amorphous InGaZnO₄ with a low mass density of 4.75 g cm⁻³, Ga atom (bonded to 4 O; 3.65 Å from the defect) at an O vacancy (charge 0; the missing O was bonded to 1 Ga and 2 Zn; nearest metals Ga at 1.5 Å, Zn at 1.7 Å, Zn at 2.8 Å, In at 3.1 Å and Ga at 3.6 Å) by HSE06 on r²SCAN geometries (remark: such values missed their lab check; a learned potential made the glass) → ⁷¹Ga NMR quadrupolar coupling parameter C_Q 21.0 MHz